At the DFT (r2SCAN) level, manganese cobalt nickel silicide (Mn2Co3NiSi2) in P42/mcm, no. 132 shows a maximum local magnetic moment of 3.28 μB, a μ_0M of 1.39 T, a magnitude of the spin polarisation P at the Fermi energy of 67 % and an energy of the lowest non-ferromagnetic order relative to the ferromagnetic state of 141 meV per magnetic atom.

According to r2SCAN+U, SrMnCrThO6 in P-1, no. 2 has a net magnetic moment μ of 0.00 μ_B/atom.